Computed values

Within DFT-PBEsol, Au4CuBi4 (I-42m) (at 2 GPa) is found to have a density of states within about 0.2 eV of the Fermi level of 0.457 states/eV per atom.
Within EAM (force field), FePd8Cu2 (C2/m) is found to have a lowest optical phonon at the zone centre (negative if imaginary) of 87.52 cm⁻¹.
Within DFT-r2SCAN, Ti5Ga (Cmmm) is found to have a volume of 16.6 Å³/atom.
B4N2PAs (Cm) was studied in MACE-MPA-0 (machine-learned potential), where its elastic Debye temperature equals 773.7 K.
Within evGW@r2SCAN, Mg4SSe2Te (C2) is found to have a calculated band gap of 4.10 eV.
Within DFT-PBEsol, Na3Al3Ga2N6 (P-6) is found to have a volume of 12.2 Å³/atom.
Within r2SCAN+D3(BJ), NbW3SSe7 (P3m1) (at 3 GPa) is found to have a change in volume of -5.162 %.
Within DFT (LDA), MoSeTe (Cm) is found to have a hole mass (harmonic mean over directions) of 1.081 m_e.
Within DFT-HSE06, LuIrFeB2 (I-4m2) is found to have a lowest optical phonon at the zone centre (negative if imaginary) of 73.49 cm⁻¹.
K2TeCl4Br2 (I4/mmm) was studied in DFT-HSE06, where its density equals 2.899 g/cm³, its mean distance to the nearest neighbour equals 2.826 Å, its lattice constant a equals 7.377 Å, its lattice constant c equals 10.68 Å and its mean distance from the K site to its 12 nearest neighbours equals 3.719 Å.
Within DFT-r2SCAN, Li3CuCl6 (R3) is found to have a mean electron mass of 1.84 m_e.
HfZrAsP (P-6m2) was studied in PET-MAD-S 1.6 (machine-learned potential), where its bulk modulus equals 127 GPa.